Calculated properties

Formula; Symmetry; System; Functional; A(¹³C) principal value (smallest in magnitude) [MHz]; Principal ¹³C hyperfine coupling constant of intermediate magnitude [MHz]; Principal ¹³C hyperfine coupling constant of largest magnitude [MHz]; Core-polarization contribution to the ¹³C isotropic hyperfine coupling constant [MHz]
4H-CSi; P6_3mc, #186; V_{C}, 4H polytype, charge -1, spin 1/2, on the quasi-cubic site of C, about Cs symmetry, nucleus: C with 4 Si at 1.88 to 1.89 Å, 4.79 Å from the atom with the most spin, mean of 2 alike; HSE; 5.74; 5.92; 9.33; -1.13